Calculated properties

Crystal  Symmetry  System  Functional  Remark  Result
B3N2P  I-4m2  -  HSE06 hybrid DFT  -  calculated Eg 2.42 eV
trigonal Hf2SnO6  P-31m, no. 162  -  r2SCAN meta-GGA  doubtful: two programs disagree under PBEsol  formation energy per atom -3.00 eV per atom
rhombohedral Ni3Cu  R-3m, no. 166  -  HSE06 hybrid DFT  -  magnetic moment 0.66 μ_B/atom
tetragonal KAuS2  P4/mbm, no. 127  -  DFT (PBEsol)  -  effective mass of electrons 0.65 m₀
tetragonal MgPd2Ga  P4/mmm, no. 123  -  DFT (PBEsol)  -  bulk elastic modulus 137 GPa
trigonal Sc2AgGa3  P3m1, no. 156  -  r2SCAN meta-GGA  -  DOS near EF (about ±0.2 eV) 0.245 states/eV per atom
Ni3AgN  Pm-3m  +3% biaxial strain in the (001) plane  PET-OMat-S (machine-learned potential)  -  min. optical phonon freq. at Γ (imag. as negative) 123.0 cm-1
trigonal AuGeSb  P3m1, no. 156  -  DFT (PBEsol)  -  cell volume per atom 21.4 A^3/atom